Calculated properties

Within r2SCAN meta-GGA, a free-standing 2.2 nm thick (100) film of TaN (Fm-3m) (10 atomic layers, 300 K, current along [001]) (remark: not checked against measurements) is found to have a ballistic conductance per width (Fermi level shifted by -0.2 eV) of 27.1 G₀/nm, a ballistic conductance per width (Fermi level shifted by -0.1 eV) of 26.2 G₀/nm, a ballistic conductance per width (Fermi level shifted by +0.1 eV) of 24.9 G₀/nm and a ballistic conductance per width (Fermi level shifted by +0.2 eV) of 25.5 G₀/nm.
Within r2SCAN meta-GGA, the H-vacancy pair ($\mathrm{H_{i}}$–$\mathrm{v_{O}}$) in m-HfO$_2$ (O site in a shell of 4 Hf, mean radius 2.20 Å, charge states -1 and -2 with net moments of 0 μB and 1 μB respectively) (remark: such values missed their lab check) is found to have a relaxation energy (charge -1, from the geometry of charge -2) of 0.70 eV, a Huang Rhys factor (charge -1, from the geometry of charge -2) of 18, an effective phonon energy (charge -1, along the -1/-2 configuration coordinate) of 28 meV and an effective phonon energy (charge -2, along the -1/-2 configuration coordinate) of 26 meV.
Within r2SCAN meta-GGA, a Zn atom (bonded to 4 O; 3.26 Å from the defect) at an O vacancy holding one H (charge -1; as H on metal; the missing O was bonded to 1 In and 2 Zn; nearest metals Zn at 1.2 Å, In at 1.8 Å, Zn at 2.0 Å, Zn at 3.2 Å and Zn at 3.3 Å) in amorphous oxide with a metal composition of In:Ga:Zn = 2:1:3 (remark: such values missed their lab check; a learned potential made the glass; it may ionize in a larger cell; metals trap two of the electrons, and in HSE06 such forms are almost never as stable as charge +1) is found to have a quadrupole coupling C_Q of ⁶⁷Zn of -29.1 MHz and a field-gradient asymmetry η of 0.50.
The Mo–vacancy pair ($\mathrm{v_{Au}}$–$\mathrm{Mo_{Au}}$) in Au (in the lowest-lying minimum on its diffusion path) was studied in RPBE (remark: the same calculation in PBEsol missed its lab check), where its relaxation volume equals -8.5 Å³.
Within LDA on rescaled PBEsol geometries, the step edge parallel to [010] between (100) terraces of cubic Pt (#225) (not reconstructed, height of one monolayer) (remark: the same calculation in r2SCAN+rVV10 missed its lab check; not converged with the slab's thickness or the k-mesh; sensitive to numerical error, as the lowest step costs so little) is found to have a ratio of step energies (this one's per length to that of the step along [011]) of 3.92.
Within rev-vdW-DF2, Ru(CH2CHCHCH2)(PhEt) adsorbed on Ru(0001) precovered with 1.3 PhEt per nm² (1.59 nm² cell, PhEt: ethylbenzene) (remark: this method missed its lab check on clean surfaces; an adsorbate's ring lies on the surface, and has nearly left its metal; a bond is so stretched that an adsorbate may be little more than its pieces) is found to have a change in adsorption energy from the clean surface (positive if weaker) of 0.88 eV.
the aqueous cleavage of the Si-P bond of SiF3-PH2 (a cluster model of phosphorus-doped silicon) by HF (associative pathway, 3 additional explicit waters, etchant concentration 1 mol/L) was studied in r2SCAN-D4/SMD//B3LYP-D4 (remark: this method missed its lab check; the change with temperature is unreliable), where its log10 of the Eyring rate per bond in s⁻¹ (80 °C, 1 mol/L of etchant) equals 6.7.
Within ωB97M-V//r2SCAN+rVV10 with a CCSD(T) cluster correction, the ligand transfer F* + B(CH3)3 → CH3* + BF(CH3)2, which hands CH3 to a top Si atom (originally bonded to 3 O and 1 F) on α-cristobalite SiO$_2$(101) with an F coverage of 4.9 nm⁻² (A = 1.63 nm² per surface cell) (remark: r2SCAN+rVV10 missed its lab check on barriers) is found to have an activation barrier (from the adsorbed state) of 1.99 eV, a transition-state energy (relative to the separated reactants) of 1.67 eV, a reverse barrier (from the adsorbed products) of 2.22 eV and an overall barrier (largest rise from any state to a later one, desorption included) of 1.99 eV.
CH$_3$CH(CH$_3$)OH(ads) → CH$_3$CH(CH$_3$)O(ads) + H(ads) on Mo(110) at an O precoverage of 10.7 nm⁻² (lateral cell area: 1.12 nm²) was studied in r2SCAN+rVV10//rev-vdW-DF2 (remark: the same calculation in rev-vdW-DF2 missed its lab check on clean surfaces' barriers; the layer has a lower arrangement that the search missed), where its activation barrier from the adsorbed reactant equals 0.76 eV and its energy of the transition state less that on the clean surface, both relative to the gas equals 0.14 eV.
Within HSE06 hybrid DFT, the polar Pca2₁ phase of Hf$_{0.5}$Zr$_{0.5}$O$_2$ with 6.25 cat.% Y and 3.12 cat.% W (stress-free, Zr$_{15}$Hf$_{14}$Y$_2$WO$_{64}$ SQS supercell, one configuration) (remark: not checked against measurements) is found to have a Hill bulk modulus of 199 GPa and a Hill shear modulus of 107 GPa.
Within PBEsol on HSE06 geometries, the S-Mg pair ($\mathrm{S_{C}}$–$\mathrm{Mg_{Si}}$) in 4H-SiC (#186) (4H polytype, charge +1, spin 1/2, on the quasi-cubic site of C and the quasi-cubic site of Si, about C1 symmetry, nucleus: Si with 4 C at 1.85 to 1.89 Å, 1.85 Å from the atom with the most spin) is found to have a net spin on the atom (in its Voronoi cell) of 0.009 electrons.
non-polar orthorhombic HfO$_2$ (space group Pbcn) co-doped with 6.25 cat.% Mg and 12.5 cat.% Nb (stress-free, Hf$_{26}$Nb$_4$Mg$_2$O$_{64}$ SQS supercell, one configuration) was studied in r2SCAN meta-GGA (remark: not checked against measurements), where its energy relative to the polar Pca21 phase equals 5.0 meV per formula unit.
S at an interstitial site in tetragonal TiAlN$_2$ (#141) (S pushes one N aside and takes its lattice position, S$_2$ atmosphere at 1 bar, barring compound formation) was studied in RPBE on rescaled r2SCAN geometries (remark: not checked against measurements; the small cell strains the interstitial, raising its energy), where its log10 of the solubility in S atoms per host atom (100 °C) equals -77.8, its log10 of the solubility in S atoms per host atom (400 °C) equals -45.4 and its log10 of the solubility in S atoms per host atom (800 °C) equals -30.3.
N at an interstitial site in monoclinic ZrO$_2$ (#14) (spin magnetic moments of 0 and 1 μB in charge states -1 and -2, respectively) was studied in r2SCAN meta-GGA (remark: a lower electronic state was found; one charge is never the lowest (negative U); the host also self-traps holes; such energies were too low in their lab check), where its vertical emission energy if radiative (hole capture at charge -2) equals 0.64 eV.
Within r2SCAN with half a core hole, an O atom (neighbours Ga at 1.89 Å (which has 5 O), In at 2.07 Å (5 O), In at 2.24 Å (5 O)) in amorphous In-Ga-Zn oxide (In:Ga:Zn = 4:1:1) (defect-free, quenched sample 5, 1 eV broadening, energy scale calibrated to ZnO's measured peak) (remark: not checked against measurements; a learned potential made the glass) is found to have a peak cross-section of the O K-edge absorption (1st of 5 peaks) of 0.91 Mb, a peak cross-section of the O K-edge absorption (2nd of 5 peaks) of 0.92 Mb, a peak cross-section of the O K-edge absorption (3rd of 5 peaks) of 0.87 Mb, a peak cross-section of the O K-edge absorption (4th of 5 peaks) of 0.75 Mb and a peak cross-section of the O K-edge absorption (5th of 5 peaks) of 0.52 Mb.
Within harmonic transition-state theory on r2SCAN+rVV10//rev-vdW-DF2, the reaction cyclo[CH(CH2CH3)CH2CH2CH2CH2]* → cyclo[C(CH2CH3)CH2CH2CH2CH2]* + H* on Al-terminated Ni2Al3(10-11) (remark: the same calculation in rev-vdW-DF2 missed its lab check on barriers) is found to have a log10 of the forward rate constant in s⁻¹ (200 °C) of -3.0, a log10 of the forward rate constant in s⁻¹ (300 °C) of -0.3, a log10 of the forward rate constant in s⁻¹ (400 °C) of 1.6, a log10 of the backward rate constant in s⁻¹ (300 °C, per site at unit coverages) of -3.0 and a log10 of the reaction probability per collision from the gas (300 °C) of -12.1.
Within a mean-field microkinetic model on optB88-vdW//rev-vdW-DF2 (worse than guessing on published processes), thermally activated ALD of rhodium on Rh(100) with [RhCp(η4-butadiene)] in the first half-cycle and H$_2$O in the second (doses: 10 Pa for 2 s then 100 Pa for 10 s, with 5 s purges) (remark: this model missed its lab check; the precursor already loosens a ligand as it lands; the model has no sink for the precursor's carbon, so any that stays limits growth; saturation is unsure, as dense layers rebuild the surface; self-limited growth, with solid C favoured) is found to have a net Rh growth per cycle (200 °C) of 0.55 atoms/nm².
Within ωB97M-V/SMD//B3LYP-D4 with no outer waters, the neutral complex [Mo(C$_2$H$_3$O$_2$)(OH)$_3$(H$_2$O)$_2$] in water (distorted octahedral, triplet, ligand bound by 1 carboxyl O; ligand, in any protonation state: acetate) is found to have an intrinsic atomic orbital charge on Mo of 1.69 e, an intrinsic atomic orbital charge on the acetate ligand of -0.60 e, a mean intrinsic atomic orbital charge per water ligand of 0.16 e, a mean intrinsic atomic orbital charge per hydroxide ligand of -0.47 e, an intrinsic atomic orbital charge on the most positive H of 0.443 e and a spin population on Mo of 1.90.
One I atom captured by the Ti monovacancy in orthorhombic TiSi$_2$ (#63) (I coordinated by 10 Si and 3 Ti, one Si atom displaced from its own site onto the Ti sublattice) was studied in r2SCAN meta-GGA, where its Bader charge of I equals -0.55 e and its Bader volume of I equals 22.4 Å³.
Within HSE06 hybrid DFT, Ge-site K in triclinic Ge$_4$Se$_3$S (#2) (ordered alloy phase, 2i site with 1 S and 2 Se in the first coordination shell, ⟨d⟩ = 2.53 Å, atoms exchanged with pure-element reservoirs) (remark: not checked against measurements) is found to have a formation energy with Fermi level in mid gap of -1.71 eV, a most stable charge with Fermi level in mid gap of -1 e and a formation energy with Fermi level at valence band top (charge -1) of -0.97 eV.
Within LAK on r2SCAN geometries, SnO2 (P42/mnm) with P on 2.08% of the Sn sites (5.7×10²⁰ cm⁻³) (periodic array of neutral dopants, at the undoped r2SCAN lattice, no spin-orbit coupling) (remark: not checked against measurements) is found to have a Fermi level above the conduction band edge (undoped host with as many electrons in rigid bands) of 0.861 eV and a density of states at the Fermi level (undoped host with as many electrons in rigid bands) of 1.2e+21 per eV per cm³.
Within PBEsol ΔSCF on r2SCAN+rVV10 geometries, a surface Zn atom (bonded to 3 O, and to N of the adsorbate; 1.1 Å below the adsorbate-free surface's top heavy atom) beside the adsorbed product of the step O-In(NMe2)2* + H2O → O-In(NMe2)(OH)* + HNMe2 (earlier: In(NMe2)3 monomer binds at O-H and loses NMe2 as HNMe2) on (0001) face of wurtzite-structure ZnO after hydroxylation, carrying 5.6 OH bridges per nm² (coverage 0.92 × 10¹⁴ cm⁻²) (remark: its lab check passed, but had no case like this; the slab has an unscreened polarization field; the slab's own field lowers the top's lines by roughly 0.2 eV against the substrate's; the product may have lower forms) is found to have a core-level Zn 2p3/2 binding-energy shift (relative to the substrate's own line) of 0.18 eV.
diffusion of the pair of substitutional S and a vacancy on Si sites along the (112)[1-10] symmetric tilt grain boundary in C11b MoSi2 was studied in r2SCAN meta-GGA (remark: not checked against measurements), where its migration barrier (along [1-10]) equals 2.22 eV, its migration barrier (along [11-1]) equals 3.08 eV, its migration barrier in the easiest direction minus the bulk's equals 1.07 eV and its migration barrier in the easiest direction minus the bulk's, plus the segregation energy equals -1.05 eV.
Within RPBE//rev-vdW-DF2, the Langmuir–Hinshelwood step RuCl2(CO)3* + H* → RuCl(CO)3* + HCl* on H-precovered (13.0 H per nm²), Al-terminated RuAl(100) (lateral cell area: 1.07 nm²) (remark: only an estimate, as no saddle converged; the clean surface's value is doubtful) is found to have an energy of the transition state less that on the clean surface, both relative to the gas of 0.50 eV.